First-principles data

Q: What does r2SCAN ΔSCF on r2SCAN+rVV10 geometries give for a surface O atom (bonded to H and 2 Zn; accepting an H bond from O; 0.2 Å above the adsorbate-free surface's top heavy atom; one of 2 alike) beside reacted GaEt3 (split into C4H10Ga (on O) and C2H5 (on Zn)) on hydroxylated wurtzite ZnO(0001), with 5.6 bridging OH per nm² (coverage 0.92 per nm²) (remark: its lab check passed, but had no case like this; the slab has an unscreened polarization field; other products may be lower)?
A: The O 1s final-state shift vs. the substrate line is 1.01 eV.